Simulation summary

Task: estimate the HSE06 ΔSCF on r2SCAN+rVV10 geometries result for a Hf atom (bonded to 3 N and 5 C, and to O and F of the surface) of intact adsorbed HfCp(NMe2)3 on monoclinic HfO2(001) after fluorination, with 7.6 F atoms/nm² in bridge sites (coverage 0.95 × 10¹⁴ cm⁻²) (remark: not checked against measurements; one of several forms of this termination; the surface is metastable, as it has a lower form; less sure for a transition metal in a compound).
Answer: binding-energy shift of the Hf 4f7/2 photoemission line relative to the Hf site bonded to 3 N and 5 C in the gas-phase HfCp(NMe2)3 precursor 1.68 eV